DFT results

r2SCAN meta-GGA predicts that monoclinic Dy3Co2Ge4 (dysprosium cobalt germanide) (C2/m, monoclinic) has a K_0 of 100 GPa.
r2SCAN meta-GGA gives monoclinic LiYGe2O6 (C2/c, monoclinic) a density-of-states mass of conduction electrons of 0.47 m_0, an electron effective density of states (Nc) at 300 K of 8.1e+18 cm^-3, an energy separation between the two lowest conduction bands of 1.62 eV, an effective mass of a hole (m*_h) of 4.1 m_0, a valence-band density-of-states effective mass of 4.7 m_0 and a N_v at 300 K of 2.5e+20 cm^-3.
r2SCAN+rVV10 gives La6Sb5As (C2/m) a volume of 33.9 Å^3/atom.
r2SCAN meta-GGA predicts that cubic ScPdPtSn intermetallic (F-43m, cubic) has a C_abs/V of a small sphere in water (400–700 nm) of 21 μm²/μm³ and a C_abs/V of a small sphere in water (700–1350 nm) of 6.2 μm²/μm³.
r2SCAN meta-GGA gives tetragonal NbPt6Sn intermetallic (P4/mmm, tetragonal) a K_0 of 233 GPa.
r2SCAN meta-GGA predicts that MnAl2 (C2/c) has a DOS at E_F of 0.34 per eV per atom.
r2SCAN+U gives tetragonal Sr3FeO4F (I4/mcm, tetragonal) a convex hull distance ΔE_hull of 12 meV atom⁻¹ and a mass per unit volume of 5.07 g/cm^3.
r2SCAN meta-GGA predicts that orthorhombic Ba4GaSi3 (barium gallium silicide) (Pmm2, orthorhombic) has an average Bader volume of Ba of 31.7 Å^3, an average Bader volume of Ga of 32.9 Å^3 and an average Bader volume of Si of 34.0 Å^3.
r2SCAN meta-GGA gives monoclinic Na2ZnSbH (P21/m, monoclinic) an electric field gradient (EFG) V_zz at zinc nuclei of 14.6 ×10²¹ V/m², an asymmetry parameter η of the Zn EFG tensor of 0.19, a magnitude of C_Q(Zn) of 43.1 MHz, a highest Zn NQR frequency of 12.8 MHz, an electric field gradient (EFG) V_zz at antimony nuclei of 8.96 ×10²¹ V/m² and an asymmetry parameter η of the Sb EFG tensor of 0.31.
r2SCAN meta-GGA gives Y4NiCu3 (Pmm2) an Y-4d N(E_F) per eV per Y atom of 0.96, a Ni-3d N(E_F) per eV per Ni atom of 0.25 and a Cu-3d N(E_F) per eV per Cu atom of 0.067.
r2SCAN meta-GGA gives orthorhombic NbRh5Pt6 intermetallic (Immm, orthorhombic) an imaginary part of the interband dielectric function at 3 eV of 18 and an imaginary part of the interband dielectric function at 5 eV of 6.1.
r2SCAN+rVV10 predicts that Sn5TeSe5 (C2/m) has a volume of 28.1 Å^3/atom.
HSE06 hybrid DFT predicts that tetragonal CeMn2UO8 (cerium manganese uranium oxide) (I-4, tetragonal) has a max abs(m) in Mn atomic spheres of 3.24 μB and a max abs(m) in U atomic spheres of 0.17 μB.
r2SCAN+U predicts that CoGa2TeO8 (Cmmm) has a K_0 of 208 GPa.
r2SCAN+U shifted to the HSE06 gap predicts that orthorhombic CaFeO(AsO4) (P212121, orthorhombic) has a n(0) of 1.91, an optical dielectric constant of 3.64, a refractive index at 589 nm of 1.97, a birefringence in the long-wavelength limit of 0.148, a Δn at 589 nm of 0.183 and a V-number of 19.
r2SCAN+rVV10 gives orthorhombic Sr2In3Bi3 intermetallic (Pmmm, orthorhombic) an average QTAIM charge of Sr of 1.32 e, an average QTAIM charge of In of -0.19 e and an average QTAIM charge of Bi of -0.69 e.
r2SCAN meta-GGA gives orthorhombic ScAu3 intermetallic (Pmmn, orthorhombic) a DOS at the Fermi level (SOC included) of 0.39 per eV per atom.
r2SCAN+rVV10 predicts that triclinic C28H29ClCuN3O4 (P1, triclinic) has a nitrogen 2p occupation number per atom of 3.5, a DOS-weighted average of E − E_VBM over occupied N 2p states of -5.59 eV, a hydrogen 1s occupation number per atom of 0.7, a DOS-weighted average of E − E_VBM over occupied H 1s states of -6.36 eV, a copper 3d occupation number per atom of 9.7 and a DOS-weighted average of E − E_VBM over occupied Cu 3d states of -1.05 eV.
r2SCAN meta-GGA gives orthorhombic Tl3IrF6 (thallium iridium fluoride) (Immm, orthorhombic) a thallium 6s occupation number per atom of 1.8, a DOS-weighted average of E − E_VBM over occupied Tl 6s states of -4.14 eV, a thallium 6p occupation number per atom of 0.4, a DOS-weighted average of E − E_VBM over occupied Tl 6p states of -5.01 eV, an iridium 5d occupation number per atom of 7.0 and a DOS-weighted average of E − E_VBM over occupied Ir 5d states of -1.75 eV.
r2SCAN meta-GGA gives orthorhombic ScZnAl2 intermetallic (Cmcm, orthorhombic) an imaginary part of the interband dielectric function at 0.5 eV of 46, an imaginary part of the interband dielectric function at 0.75 eV of 37, an imaginary part of the interband dielectric function at 1 eV of 32, an imaginary part of the interband dielectric function at 1.25 eV of 31, an imaginary part of the interband dielectric function at 1.5 eV of 28 and an imaginary part of the interband dielectric function at 2 eV of 27.
r2SCAN meta-GGA gives La2Ge3Si (Fmmm) a calculated band gap of 0.00 eV.
HSE06 hybrid DFT gives orthorhombic BaSrMnS3 (barium strontium manganese sulfide) (Pnma, orthorhombic) a calculated band gap of 2.94 eV.
r2SCAN meta-GGA gives monoclinic LiBrO4·H2O (C2/c, monoclinic) an E(VB) − E(VB−1) of 0.00 eV.
r2SCAN+U gives rhombohedral SrNiTi(PO4)3 (R3, rhombohedral) a conduction-band effective mass of 3.60 m_0.